[r2SCAN+rVV10] Cl/NH-terminated β-Si3N4(0001) (6.0 Cl nm⁻², 6.0 NH nm⁻²), MoF6 adsorbed, supercell area of 1.50 nm² (remark: not checked against measurements): molecular adsorption energy (negative if bound) = -0.25 eV
[r2SCAN+rVV10] pristine TiN(100), H2 adsorbed on a full inhibitor layer of pyrrole (bound by pyrrole → C4H4N* + ½ H2; 3.9 per nm²), supercell area of 1.78 nm² (remark: this method missed its lab check on layers' densities and losses; includes a rearrangement of the surface): molecular adsorption energy (negative if bound) = -0.15 eV
[optB88-vdW//r2SCAN+rVV10] clean (0001) surface of ruthenium, bis(cyclopentadienyl)cobalt adsorbed on a full inhibitor layer of bis(dimethylamino)dimethylsilane (bound by SiMe2(NMe2)2 → SiC6H17N2* + ½ H2; 1.9 per nm²), less one molecule per cell,, supercell area of 1.57 nm² (remark: not checked against measurements): molecular adsorption energy (negative if bound) = -1.06 eV
[rev-vdW-DF2//r2SCAN+rVV10] SiO2 (amorphous, 4.1 surface F per nm²), tetrakis(ethylmethylamido)hafnium adsorbed, supercell area of 1.45 nm² (remark: not checked against measurements; one patch of a glass that a learned potential made; the slab has a lower form): molecular adsorption energy (negative if bound) = -1.07 eV
[ωB97M-V//r2SCAN+rVV10] OH-terminated amorphous HfO2 (6.7 OH nm⁻²), tris(cyclopentadienyl)lanthanum adsorbed on a full inhibitor layer of butanethiol (bound by BuSH + OH* → C4H9S* + H2O; 3.3 per nm²), less one molecule per cell,, supercell area of 1.19 nm² (remark: not checked against measurements; one patch of a glass that a learned potential made): molecular adsorption energy (negative if bound) = -1.65 eV
[r2SCAN+rVV10] bare W(110), H2O adsorbed on a full inhibitor layer of butyl(dimethylamino)dimethylsilane (bound by SiMe2(nBu)(NMe2) → SiC8H20N* + ½ H2; 2.0 per nm²), 1.48 nm² cell (remark: this method missed its lab check on layers' densities and losses): molecular adsorption energy (negative if bound) = -0.25 eV
[rev-vdW-DF2//r2SCAN+rVV10] clean (111) surface of copper, (cyclopentadienyl)tris(dimethylamido)hafnium adsorbed on a full inhibitor layer of (dimethylamino)dimethyl(octyl)silane (bound by SiMe2(nOct)(NMe2) → SiC12H28N* + ½ H2; 1.3 per nm²), less one molecule per cell,, supercell area of 1.48 nm² (remark: not checked against measurements): molecular adsorption energy (negative if bound) = -1.18 eV
[rev-vdW-DF2//r2SCAN+rVV10] w-CoO(0001) with a bridging OH density of 5.7 × 10¹⁴ cm⁻² (Co native oxide model), tetrakis(dimethylamido)hafnium adsorbed on a full inhibitor layer of (dimethylamino)trimethylsilane (bound by SiMe3(NMe2) + H* → SiC3H9* + C2H7N; 2.8 per nm²), supercell area of 1.40 nm² (remark: not checked against measurements; this method nearly closes the oxide's gap): molecular adsorption energy (negative if bound) = -0.52 eV
[rev-vdW-DF2//r2SCAN+rVV10] 0.50 ML O/Mo(110) in the (2×1) phase (3-fold hollow sites), tetrakis(dimethylamido)hafnium adsorbed on a full inhibitor layer of (dimethylamino)trimethylsilane (bound by SiMe3(NMe2) → SiC3H9* + C2H6N*; 1.1 per nm²), supercell area of 1.82 nm² (remark: not checked against measurements; it binds more strongly between the inhibitors): molecular adsorption energy (negative if bound) = -0.73 eV